crystal  case  theory  remark  result
wurtzite AlN doped with 25% La on the cation sites, with the dopants aligned in continuous columns along the c axis  σ = 0, Al36La12N48 cell, uniform +P → layered hexagonal → −P switching  LDA  not checked against measurements  energy barrier to polarisation reversal, ΔEb 313.3 meV per formula unit; end-point energy difference of the switching path (final minus initial) at fixed dopant arrangement -0.1 meV per formula unit; ½ΔP on switching, c-axis component 115.9 μC cm⁻²
wurtzite AlN containing 16.7 at.% boron relative to total cations  (0001) film, -2% biaxial strain, Al40B8N48 SQS cell, homogeneous polarization switching via the h-BN-like structure  PBEsol  not checked against measurements  energy barrier to polarisation reversal, ΔEb 433.9 meV per formula unit; end-point energy difference of the switching path (final minus initial) at fixed dopant arrangement 1.0 meV per formula unit
orthorhombic Pca2_1 Hf0.5Zr0.5O2 with La and Ge on 12.5% and 6.25% of the cation sites and compensating V_O on 3.12% of the O sites  zero pressure, single Hf13Zr13La4Ge2O62 SQS realization, uniform (no nucleation or domain walls) switching via Pbcm with through-plane O displacement past the cations  PBEsol  not checked against measurements; includes an atom's hop to another site  energy barrier to polarisation reversal, ΔEb 180.3 meV per formula unit; end-point energy difference of the switching path (final minus initial) at fixed dopant arrangement 28.4 meV per formula unit; ½ΔP on switching, c-axis component 75.7 μC cm⁻²
Sn-doped polar orthorhombic Hf0.5Zr0.5O2 (Pca2₁) with Sn on 12.5% of cation sites  unstressed, one Hf14Zr14Sn4O64 SQS, +P to −P along the lowest unconstrained path located, 32 f.u. switched  PBEsol  not checked against measurements; the saddle is unconfirmed  energy barrier to polarisation reversal, ΔEb 50.8 meV per formula unit
wurtzite ZnO containing 50 at.% magnesium relative to total cations  (0001) epitaxial film, 0% biaxial strain, alloy modeled by one Zn24Mg24O48 SQS, polarization reversal of 48 formula units along the lowest path found without constraints  HSE06 on r²SCAN+rVV10 geometries  not checked against measurements  energy barrier to polarisation reversal, ΔEb 50.6 meV per formula unit
AlN (wurtzite, P6_3mc)  (0001)-oriented film at +3% epitaxial strain, biaxial, uniform switching through the hexagonal layered (h-BN-type) phase  PBEsol  not checked against measurements  energy barrier to polarisation reversal, ΔEb 183.5 meV per formula unit
wurtzite AlN with Sc on 41.7% of the cation sites  (0001) film at 0% biaxial strain, one quasi-random Al28Sc20N48 cell, uniform polarization reversal through the layered hexagonal structure  r2SCAN  not checked against measurements  energy barrier to polarisation reversal, ΔEb 187.9 meV per formula unit; end-point energy difference of the switching path (final minus initial) at fixed dopant arrangement -2.5 meV per formula unit
wurtzite AlN containing 4.17 at.% dysprosium relative to total cations  stress-free, single Al46Dy2N48 special quasirandom structure, collective polarization reversal through the hexagonal-BN-like intermediate  r2SCAN  not checked against measurements  energy barrier to polarisation reversal, ΔEb 237.8 meV per formula unit; end-point energy difference of the switching path (final minus initial) at fixed dopant arrangement 0.0 meV per formula unit; ½ΔP on switching, c-axis component 131.5 μC cm⁻²